1. the gas-phase ligand exchange GeH3CH2CH3 + Zn(C2H5)2 → GeH2(CH2CH3)2 + ZnH(C2H5): ωB97X-D3(BJ) length of the newly formed Ge–C bond in the first product 1.96 Å, Mayer bond order of the first product's new germanium–carbon bond 1.02, Ge Hirshfeld charge (first product) 0.31 e, new Zn–H bond length in the second product 1.54 Å, Mayer bond order between the newly bonded Zn and H atoms in the second product 0.94, Hirshfeld charge on Zn in the second product 0.41 e